Simulation summary

[transition-state theory on r2SCAN+rVV10] clean W(110), reaction HfI4 → HfI4* (between the inhibitors) at a full inhibitor layer of pyridine (bound by pyridine → C5H4N* + ½ H2; 4.7 per nm²), less one molecule per cell,, surface cell area 1.48 nm², p = 10 Pa (remark: not checked against measurements; from a constrained structure, not a true saddle; the inhibitors move aside, over an unknown barrier; the top may be a constrained point on the way into the layer; with estimated vibrations): log10 of the attempt frequency for reaction from the adsorbed state in s⁻¹ at 250 °C = 12.2, common logarithm of the forward reaction rate coefficient (per second, from the adsorbed state) at 250 °C = 9.8
[transition-state theory on r2SCAN+rVV10] a-SiO2 with an OH site density of 4.1 sites/nm², reaction O-[C5H13O2Si]* + Ru(EtCp)2 → O-Ru(EtCp)* + [C5H13O2Si]EtCp (Ru(EtCp)2 = bis(ethylcyclopentadienyl)ruthenium) at a full inhibitor layer of trimethoxy(propyl)silane (bound by Si(nPr)(OMe)3 + H* → SiC5H13O2* + CH4O; 2.8 per nm²), less one molecule per cell,, surface cell area 1.45 nm², p = 10 Pa (remark: not checked against measurements; from a constrained structure, not a true saddle; one patch of a glass that a learned potential made; the slab has a lower form; with estimated vibrations): log10 of the attempt frequency for reaction from the adsorbed state in s⁻¹ at 250 °C = 11.1, common logarithm of the forward reaction rate coefficient (per second, from the adsorbed state) at 250 °C = -39.5
[transition-state theory on r2SCAN+rVV10] bare C54 TiSi2(001) surface, reaction HfCl4 → HfCl3* + Cl* at a full inhibitor layer of ethanol (bound by EtOH → C2H5O* + H*; 5.1 per nm²), surface cell area 1.57 nm², p = 10 Pa (remark: not checked against measurements; from a constrained structure, not a true saddle; the inhibitors move aside, over an unknown barrier; the slab has a lower form; the top may be a constrained point on the way into the layer; with estimated vibrations): log10 of the attempt frequency for reaction from the adsorbed state in s⁻¹ at 250 °C = 12.1, common logarithm of the forward reaction rate coefficient (per second, from the adsorbed state) at 250 °C = 6.9
[transition-state theory on r2SCAN+rVV10] clean TiN(100) surface, reaction [C6H5S]* + Ru(tmm)(CO)3 → [C6H5S]Ru(tmm)(CO)2* + CO (Ru(tmm)(CO)3 = tricarbonyl(trimethylenemethane)ruthenium) at a full inhibitor layer of benzenethiol (bound by PhSH → C6H5S* + ½ H2; 2.8 per nm²), less one molecule per cell,, surface cell area 1.78 nm², p = 10 Pa (remark: not checked against measurements; an unconfirmed saddle; its electronic state is in doubt; with estimated vibrations): log10 of the attempt frequency for reaction from the adsorbed state in s⁻¹ at 250 °C = 13.1, common logarithm of the forward reaction rate coefficient (per second, from the adsorbed state) at 250 °C = -3.6